First-principles data

At the HISS level, the (11-20) CaYPt4Sn2 surface (No. 187) (9.0 Å film) (remark: doubtful) shows a density of states within about 0.2 eV of the Fermi level of 0.346 states/eV per atom. According to N12, an ultrathin sheet of V2O5 (vanadia) (No. 14) (2 layers) (remark: doubtful) has a hole mass (harmonic mean over directions) of 6.136 m_e. At the DFT-PBEsol level, the (100) GdZnAsO surface (No. 129) (3.9 Å film) shows an electron affinity of 3.66 eV. At the rVV10 level, an ultrathin sheet of MgSn3O4 (No. 12) (2 layers) shows a mean electron mass of 1.45 electron masses. According to DFT (r2SCAN), a neutral Nb monovacancy (V_Nb) in K3Nb2BiO9 (No. 164) (30-atom cell) has a net spin moment of the cell of 5 μB. According to DFT (LDA), the (110) TiRuPtAl surface (No. 99) (11.1 Å film) has a work function of 4.78 eV. According to HISS, the (100) Ru2CoNiAl4 surface (No. 139) (6.2 Å film) (remark: doubtful: it includes the strain energy of another functional's geometry) has a surface energy of 2.41 J/m². At the hybrid DFT (HSE06) level, the (110) Ti2TaMn surface (No. 123) (4.2 Å film) shows a work function of 4.25 eV. At the DFT (r2SCAN) level, CrP4 (chromium tetraphosphide) (No. 15) shows an energy of formation of -0.29 eV per atom. At the mBEEF level, RbTlIn2I3Cl (Pm) shows a mean electron mass of 0.48 electron masses. At the DFT (LDA) level, a neutral Cd-on-Hg antisite (Cd_Hg) in Cd3Hg2Te5 (No. 8) (30-atom cell, from the pure elements) (remark: doubtful: it includes the strain energy of another functional's geometry) shows a defect formation energy of -0.44 eV. According to DFT (r2SCAN), Cl substituting for Se (site 1 of 3) in Cd2Hg2SSe3 (Pm) (1 in 12) has a substitution energy of -0.11 eV. According to HSE03, Mo2S3Te (No. 10) has a computed widest gap near the Fermi level of 0.822 eV and a computed gap between filled and empty levels of 0.822 eV. At the HSE06+D3 level, an ultrathin sheet of HfW2O8 (hafnium tungstate) (No. 164) (1 layer) shows a computed band gap of 5.38 eV. At the DFT (r2SCAN) level, the (110) surface of Ca3SnSe4 (P4/mmm) (8.8 Å film) shows an ionization potential of 4.02 eV. At the PBEsol+DMFT level, MgSc7Rh2Ag6 (No. 107) shows a largest lasting moment of a d shell in the paramagnet of 0.064 μB, a largest instantaneous moment of a d shell of 1.152 μB and a mass enhancement of the quasiparticles of 1.013. According to DFT (LDA), Al on the Zn site (Al_Zn) in HfZrZn4 (No. 216) (1 in 16) has a density of states within about 0.4 eV of the Fermi level of 0.935 states/eV per atom. According to DFT (r2SCAN), Ti5Ta3C4 (R3m) (remark: doubtful: the average over energy may be far from the value at the Fermi level itself, and can even change the other way) has a density of states within about 0.4 eV of the Fermi level of 0.608 states/eV per atom. At the PBEsol+DMFT level, Mn2IrAl (F-43m) shows a largest lasting moment of a d shell in the paramagnet of 3.577 μB and a largest instantaneous moment of a d shell of 3.744 μB. According to r2SCAN+D3(BJ)-ATM, a sheet of NbSe2Cl2 (P-1) (1 layer) has a cleavage energy of 0.21 J/m². According to DFT-PBEsol, neutral interstitial As (As_i) in Sr2As (No. 139) (30-atom cell) has a largest spin moment on one atom of 0.038 μB. At the SOGGA11 level, a neutral Au monovacancy (V_Au) (site 4 of 5) in Au12Ag3Cu (No. 123) (32-atom cell, from the pure elements) (remark: doubtful: it includes the strain energy of another functional's geometry) shows a defect formation energy of 0.68 eV. According to GFN1-xTB (tight binding), a neutral Si monovacancy (V_Si) (site 2 of 6) in SnSi6C2Ge5 (No. 1) (28-atom cell) has a density of states within about 0.4 eV of the Fermi level of 0.288 states/eV per atom. At the DFT (r2SCAN) level, KMnCl3 (potassium manganese trichloride) (No. 11) (remark: not the ground state) shows an energy of formation of -1.86 eV per atom. Experimentally, KMnCl3 (phase not stated) has a formation enthalpy of -223.4 kcal/mol (298 K, solution calorimetry). At the DFT-PBEsol level, MnCoPd2Ni8 (I4mm) shows an energy of mixing from CoPdNi4 and MnPdNi4 in the P4mm structure of -16.93 meV/atom, a Poisson's ratio (Hill average) of 0.299, a longitudinal speed of sound in a polycrystal of 5.918 km/s, a transverse speed of sound in a polycrystal of 3.169 km/s and an elastic Debye temperature of 469.1 K. According to DFT-PBEsol, RhPt2Al3 (No. 123) has a volume of 13.9 Å³ per atom. According to DFT (LDA), the (10-11) RuNi2Cu2 surface (No. 166) (8.8 Å film) has a density of states within about 0.2 eV of the Fermi level of 1.195 states/eV per atom. At the r2SCAN+D4 level, a neutral Al monovacancy (V_Al) (site 3 of 3) in Ga2Al3As4Sb (No. 44) (30-atom cell) (remark: doubtful: the moment doesn't fit the electron count, so bands are partly filled on this k-mesh) shows a net spin moment of the cell of 1.874 μB and a largest spin moment on one atom of 0.239 μB. According to DFT-PBEsol, Ti6CSb2 (No. 225) has a density of states within about 0.2 eV of the Fermi level of 0.989 states/eV per atom. According to SCAN+rVV10, the (10-10) Sr2CaAg6 surface (No. 191) (14.1 Å film) (remark: doubtful: it includes the strain energy of another functional's geometry) has a surface energy of 0.89 J/m². According to DFT-PBEsol, a neutral Na monovacancy (V_Na) (site 1 of 2) in KNa2YI6 (No. 146) (30-atom cell, from the pure elements) has a defect formation energy of 3.41 eV. According to r2SCAN+D3(BJ)+SOC, ZrSn4S2Se8 (Cm) has a hole mass (harmonic mean over directions) of 0.491 m_e.